Calculated properties

Within PBEsol on HSE06 geometries, Cu on Hf's site in monoclinic HfO2 (P21/c) (charge +1, spin 1, about C1 symmetry, nucleus: O with 3 Hf at 2.07 to 2.17 Å and 1 O at 2.30 Å, 4.97 Å from the atom with the most spin) (remark: a lower, rearranged state exists; the ground state is unsure) is found to have an isotropic part of the ¹⁷O hyperfine tensor of -15.1 MHz, an A_dip(¹⁷O) (A∥ = A_iso + 2A_dip) of -20.5 MHz, a ¹⁷O quadrupolar coupling constant C_Q of -3.57 MHz and a net spin within the atom's Voronoi cell of 0.260 electrons.
Sn_Si–C_O in α-quartz silica (charge +1, spin 1/2, about C1 symmetry, nucleus: O with 2 Si at 1.62 Å, 3.04 Å from the atom with the most spin) was studied in DD-PBE0 on HSE06 geometries (remark: this charge is never the stable one), where its isotropic part of the ¹⁷O hyperfine tensor equals -8.60 MHz, its A_dip(¹⁷O) (A∥ = A_iso + 2A_dip) equals -1.03 MHz, its ¹⁷O quadrupolar coupling constant C_Q equals -6.26 MHz and its net spin within the atom's Voronoi cell equals 0.005 electrons.